Calculated properties

We ran r²SCAN on tetragonal ZnCu$_{2}$Zr$_{3}$ [P4/mmm] and found that its bare plasma frequency ω$_{pl}$ is 3.34 eV, its square root of the mean-square Fermi velocity is 3.26 ×10⁵ m/s, its bulk resistivity × electron mean free path is 16.0 ×10⁻¹⁶ Ω m², its lowest plasma frequency ω$_{p}$ is 3.02 eV, its maximum Drude plasma frequency is 3.49 eV and its ρλ along the most favorable axis is 14.0 ×10⁻¹⁶ Ω m².

When monoclinic BaSbSe$_{3}$ [P2$_{1}$/c] is calculated with r2SCAN+rVV10, the average net Bader charge per Ba atom is 1.48 e, the average net Bader charge per Sb atom is 0.99 e and the average net Bader charge per Se atom is -0.82 e.

We ran r²SCAN on Li2PaNpS4 [P2/m] and found that its heat of formation is -1.8 eV/atom.

When monoclinic C$_{28}$H$_{24}$N$_{2}$O$_{2}$S [C2] is calculated with r2SCAN+rVV10, the NN C–H separation is 1.08 angstrom, the NN C–O separation is 1.22 angstrom, the NN C–N separation is 1.37 angstrom, the C–C nearest-neighbor distance is 1.39 angstrom and the NN C–S separation is 1.79 angstrom.

When Nb5Mo4Co [P4/mmm] is calculated with r²SCAN, the partial DOS of Nb 4d states at E$_{F}$ per eV and Nb atom is 0.52, the partial DOS of Mo 4d states at E$_{F}$ per eV and Mo atom is 0.63 and the partial DOS of Co 3d states at E$_{F}$ per eV and Co atom is 0.42.

We ran r²SCAN on orthorhombic Ga$_{2}$CaO$_{4}$ [Pbcm] and found that its heat of formation is -2.4 eV/atom.

When rhombohedral SrZr$_{4}$As$_{6}$O$_{24}$ [R-3] is calculated with r²SCAN, the incompressibility is 48 GPa.

When La2RuIr3Ga4 [P-4m2] is calculated with r²SCAN, the absorption cross section per unit volume of a small sphere in water from 400 to 700 nm is 15 μm²/μm³ and the absorption cross section per unit volume of a small sphere in water from 700 to 1350 nm is 4.2 μm²/μm³.

When monoclinic BaBSe$_{3}$ [C2/m] is calculated with r2SCAN+rVV10, the wavelength of the dip in reflectivity is 460 nm and the reflectivity at the dip wavelength is 12 %.

We ran r²SCAN on trigonal BeNi$_{2}$Si$_{2}$ [P-3m1] and found that its R(450 nm) is 46 %, its R(550 nm) is 40 %, its R(633 nm) is 40 % and its R(650 nm) is 40 %.

When monoclinic ZnIr [C2/m] is calculated with r²SCAN, the D(E$_{F}$) is 0.26 per eV per atom.

When trigonal Pt$_{2}$ThKSb$_{2}$ [P-3m1] is calculated with r2SCAN+rVV10, the NN Pt–Sb separation is 2.64 angstrom, the NN Th–Pt separation is 3.09 angstrom and the NN K–Sb separation is 3.55 angstrom.

When orthorhombic Ag$_{3}$Te$_{2}$ [Ibam] is calculated with r²SCAN, the average Bader volume of Ag is 19.6 Å^3 and the average Bader volume of Te is 30.8 Å^3.

We ran r²SCAN on tetragonal Sn$_{4}$RuSr [I4/mcm] and found that its theoretical VBM–CBM gap is 0.0 eV.

When hexagonal Tl$_{9}$Rb$_{5}$ [P-62m] is calculated with r²SCAN, the atomic volume is 40 Å³ per atom.

When Cs2AgNp3S8 [P1] is calculated with r2SCAN+rVV10, the effective mass of electrons is 4.50 m_e.